Computed values

When LiHf3As4 [Pm-3m] is calculated with r²SCAN, the bulk modulus is 114 GPa.
When Y2Si3 [Imm2] is calculated with r²SCAN, the bulk modulus is 82 GPa.
We ran r²SCAN on CaLaPt [P4/mmm] and found that its bulk modulus is 51 GPa.
When LaScGe [I4/mmm] is calculated with r²SCAN, the bulk modulus is 65 GPa.